DFT results

crystal	space group	functional	result
Mg3Au4In7	C2/m	DFT (r2SCAN)	resistivity–mean free path product along the worst axis 16.5 ×10⁻¹⁶ Ω m²
Cr5SnS8	Cm	DFT (r2SCAN)	electric field gradient Vzz at Sn -22.7 ×10²¹ V/m²; asymmetry parameter η of the Sn EFG tensor 0.71